| Crystal | Symmetry | System | Theory | Remark | Result |
|---|---|---|---|---|---|
| high-temperature GeS2 | - | Ge-site As, 4e site (0.34, 0.5, 0.7) | r2SCAN+rVV10 with HSE06 band edges | - | ZPL (e⁻ capture at q = +1) 1.85 eV; structural relaxation energy after a defect of charge +1 captures an electron 0.83 eV; average phonon energy ⟨ħω⟩ for electron trapping at a defect of charge +1 36 meV; S (Huang–Rhys, lower bound) for e⁻ capture at q = +1 23.1; classical NMP barrier (e⁻ capture, initial charge state +1) 0.31 eV; luminescence band maximum for radiative capture of an electron by the defect with charge +1 1.02 eV |
| Sr2TaN3 | Cmc2_1, No. 36 | N interstitial | r2SCAN with HSE06 band edges | - | zero-phonon line for hole capture in charge state -1 2.00 eV; structural relaxation energy after a defect of charge -1 captures a hole 0.75 eV; mean phonon energy of the q → q + 1 hole-capture transition with q = -1 76 meV; lower bound to the Huang-Rhys S factor for hole capture at a centre in charge state -1 9.8; classical hole capture barrier from the configuration coordinate diagram (initial charge -1) 0.52 eV; free-to-bound emission peak (radiative hole capture, initial q = -1) 1.25 eV |
| beta-GaS | - | S-site N | r2SCAN+rVV10 with HSE06 band edges | - | ZPL (e⁻ capture at q = 0) 1.71 eV; structural relaxation energy after a defect of charge 0 captures an electron 0.25 eV; average phonon energy ⟨ħω⟩ for electron trapping at a defect of charge 0 33 meV; S (Huang–Rhys, lower bound) for e⁻ capture at q = 0 7.6; classical NMP barrier (e⁻ capture, initial charge state 0) 2.15 eV; luminescence band maximum for radiative capture of an electron by the defect with charge 0 1.46 eV |
| K2NiF4-type Ca2GeO4 | - | O interstitial | r2SCAN with HSE06 band edges | further charges may be stable | zero-phonon line for hole capture in charge state -2 2.67 eV; structural relaxation energy after a defect of charge -2 captures a hole 1.36 eV; mean phonon energy of the q → q + 1 hole-capture transition with q = -2 36 meV; lower bound to the Huang-Rhys S factor for hole capture at a centre in charge state -2 37.8; classical hole capture barrier from the configuration coordinate diagram (initial charge -2) 0.32 eV; free-to-bound emission peak (radiative hole capture, initial q = -2) 1.31 eV |